First-principles data

interstitial O2 in amorphous In-Zn-O (In:Zn = 1:3) (at a site beside a void where it rests at charge 0 as a triplet O2 molecule, with O bonded to no metal, and O bonded to Zn at 2.27 Å) was studied in HISS (remark: a learned potential made the glass; not checked against measurements, and a related check on crystals missed; one site in one model), where its transition level below conduction band (0/-1) equals 1.42 eV.
Ni substituting for Si at the coincidence interface of Pnma NiSi(010) with Ta-terminated WC-type TaN(0001) (most stable site, one antisite atom per 1.42 nm², matched at 5:19 surface cells, rotated by 7.4°, TaN strained by 3.5% and -3%) was studied in r2SCAN meta-GGA (remark: an idealized interface, with no sites tried inside the TaN), where its shortest Ni-Si distance from the antisite atom equals 2.43 Å, its shortest Ni-Ni distance from the antisite atom equals 2.49 Å, its shortest Ni-Ta distance from the antisite atom equals 2.51 Å, its Bader charge of the Ni antisite atom equals -0.43 e, its Hirshfeld magnetic moment of the Ni antisite atom equals 0.00 μB and its Voronoi volume of the Ni antisite atom equals 12.8 Å³.
The reaction [C5H7O2]* + HfCp2Cl2 → Cl* + [C5H7O2]Hf(C5H5)2Cl* (HfCp2Cl2 = dichlorobis(cyclopentadienyl)hafnium) at a full inhibitor layer of acetylacetone (enol) (bound by Hacac + OH* → C5H7O2* + H2O; 3.3 per nm²), less one molecule per cell, on amorphous HfO2 with 6.7 OH per nm² (1.19 nm² cell) was studied in HSE06-D3(BJ)//r2SCAN+rVV10 (remark: not checked against measurements; one patch of a glass that a learned potential made), where its transition-state energy (relative to the separated reactants) equals 0.32 eV, its activation barrier (from the adsorbed state) equals 1.08 eV and its reaction energy (from the separated reactants to the adsorbed products) equals -0.17 eV.
Within r2SCAN+rVV10, wurtzite AlN with Li on 8.33% of the cation sites and Ta on 8.33% of the cation sites (stress-free, one quasi-random Al40Li4Ta4N48 cell) is found to have a density of 4.038 g/cm³, an effective polar phonon frequency (perpendicular to c) of 624 cm-1 and an effective polar phonon frequency (along c) of 486 cm-1.
indium substituting for germanium in a free-standing black-phosphorus-like puckered GeS monolayer was studied in rev-vdW-DF2 (remark: not checked against measurements), where its formation energy when neutral (from solid In and diamond-structure Ge) equals 0.31 eV.
the reaction Ru(CH2CHCH2)2(cod)(g) + 3 CH3CH2OH(g) → Ru(s) + 14/3 CH3CHCH2(g) + 3 CH3CHO(g) (cod: 1,5-cyclooctadiene) was studied in rev-vdW-DF2 (remark: this method missed its lab check, putting depositions too far uphill), where its electronic reaction energy equals 1.26 eV, its reaction free energy with each gas at 1 bar (200 °C) equals -2.97 eV, its reaction free energy with each gas at 1 bar (300 °C) equals -3.75 eV and its reaction free energy with each gas at 1 bar (400 °C) equals -4.52 eV.
Within PBE0-D3(BJ) on r2SCAN+rVV10 geometries, the reaction Si-CH3 + H2O → Si-OH + CH4 of one molecule with one Si-CH3 bond in porous carbon-doped oxide (SiCOH) with a methyl-to-silicon ratio of 2:3 (Si27C18O45H54 supercell) (at one 1.83 Å bond picked for a low transition state, with the attacked Si bonded to 3 O and 1 C, and the leaving C to 3 H and 1 Si at angles of 110°, 110° and 112° to the bond) (remark: the same calculation in r2SCAN+rVV10 missed its lab check on reaction energies; the glass is a bond-switching model) is found to have a reaction energy (from the free gas and the empty glass, with the by-product removed to the gas, negative if favourable) of -1.03 eV.
outward diffusion of N at the Al/Sc-terminated Al3Sc(111) surface (1.1 N atoms/nm², from its most stable site 2.15 to 4.3 Å deep to that up to 2.15 Å deep) was studied in RPBE + harmonic transition-state theory on rescaled rev-vdW-DF2 geometries and vibrations (remark: not checked against measurements), where its log10 of the rate constant in s⁻¹ (200 °C) equals 2.6, its log10 of the rate constant in s⁻¹ (300 °C) equals 4.4 and its log10 of the rate constant in s⁻¹ (400 °C) equals 5.7.